formula & space group & case & functional & remark & result & expt. \\
\hline
anatase-type zirconium dioxide & - & (110)-plane biaxial strain: +2.4% & r2SCAN & doubtful: two programs disagree under PBEsol & c-axis phonon thermal conductivity κ_ph at T = 300 K 8.389 W/(m K) & unstrained ZrO2 (phase not stated): thermal conductivity 0.0195 W/(cm K) (ceramic, 298 K) \\
K2CdSnS4 & I-42m, #121 & at 4.5 GPa & DSH & - & computed electronic band gap 4.1 eV & K2CdSnS4 (monoclinic) at ambient pressure: band gap 2.2 eV \\
Ba4SbCl5 & Immm & on the lattice of Ba4AsCl5 & HSE06 & - & computed electronic band gap 1.8 eV & - \\
ThTeF2 & Pmmn, #59 & - & LDA & doubtful & m_h* (harmonic average over directions) 0.440 mₑ & - \\
K3Ag3P2 & R-3m, #166 & - & r2SCAN & - & lowest optical phonon frequency at Γ (imaginary shown as negative) 66.32 cm⁻¹; average high-frequency dielectric constant 6.823; orientationally averaged refractive index in the long-wavelength limit 2.612 & - \\
GeSSe & P21/m, #11 & - & HSE06 & - & computed minimum direct band gap 0.815 eV & - \\
LiScCuAl & F-43m, #216 & cell parameters taken from LiScAuAl & WC & - & computed electronic band gap 0.0 eV & - \\
Rb6Au4BrCl & I4/mmm, #139 & - & PBEsol & doubtful & average high-frequency dielectric constant 4.835; orientationally averaged refractive index in the long-wavelength limit 2.199 & - \\